Task: estimate the RPBE on rescaled r2SCAN geometries result for the Ti-F pair (Ti on Mo's site and F off-centre on a vacant Mo site) in Mo (Im-3m) (108-site supercell, 2.06 Å apart, on lattice sites 3.15 Å apart, sharing 4 host neighbours, F beside 4 Mo) (remark: the same calculation in r2SCAN missed its lab check on indium's pairs in Cu and Ag; may include binding to the vacancy beside F).
Answer: binding energy (positive if they attract) 0.327 eV

Q: What does RPBE on rescaled r2SCAN geometries give for the Cu-C pair (Cu on Ru's site and interstitial C) in Ru (No. 194) (96-site supercell, pair separation 3.31 Å, 3 common host neighbors, C coordinated by 6 Ru) (remark: not checked against measurements)?
A: The binding energy (positive if they attract) is 0.149 eV.